monoclinic HfO2 (P21/c), Sr on Hf's site next to W on Hf's site, charge +1, spin 1/2, about C1 symmetry, nucleus: W with 7 O at 1.80 to 2.24 Å, part of the defect, 3.87 Å from the atom with the most spin by DD-PBE0 on HSE06 geometries (remark: transition-metal guests' couplings missed their lab check; this charge is never the stable one; the PAW potential made test molecules' isotropic parts too large; the isotropic part lacks core polarization) => isotropic hyperfine parameter a for ¹⁸³W -0.04 MHz